Compound	Case	Theory	d_min(Ru_ads-Ru_surf) [Å]	Nearest surface Si distance from adsorbate Ru [Å]	Nearest surface Ru distance from adsorbate O [Å]	Nearest surface Si distance from adsorbate O [Å]	Longest Ru-O bond length in the adsorbate [Å]
RuO4(ads) on Si-precovered Ru(10-15) with an Si areal density of 5.9 × 10^14 cm⁻²	1.35 nm² cell	rev-vdW-DF2	2.51	2.96	1.93	1.64	2.18